DFT results

| crystal | system | functional | remark | result |
|---|---|---|---|---|
| Ge (Fd-3m) doped with 0.781 at.% substitutional Zn (3.4×10²⁰ cm⁻³) | periodic array of neutral dopants, at the undoped r2SCAN lattice, no spin-orbit coupling, conduction band edge taken at L | TASK on r2SCAN geometries | not checked against measurements | energy of the conduction valley at Γ relative to the band edge (undoped host) -0.077 eV; change on doping in the energy of the conduction valley at Γ relative to the band edge 0.007 eV; energy of the conduction valley at 0.81 of the way from Γ to X relative to the band edge (undoped host) 0.439 eV; change on doping in the energy of the conduction valley at 0.81 of the way from Γ to X relative to the band edge -0.004 eV |
| Te-substituted GaAlAs2 (P-4m2, 3.12% of As atoms replaced, dopant density 6.8×10²⁰ cm⁻³) | ordered alloy, periodic array of neutral dopants, at the undoped r2SCAN lattice, no spin-orbit coupling | TASK on r2SCAN geometries | not checked against measurements | energy of the conduction valley at Γ relative to the band edge (undoped host) 0.160 eV; change on doping in the energy of the conduction valley at Γ relative to the band edge -0.004 eV; energy of the conduction valley at 0.94 of the way from Γ to M relative to the band edge (undoped host) 0.352 eV; change on doping in the energy of the conduction valley at 0.94 of the way from Γ to M relative to the band edge -0.021 eV |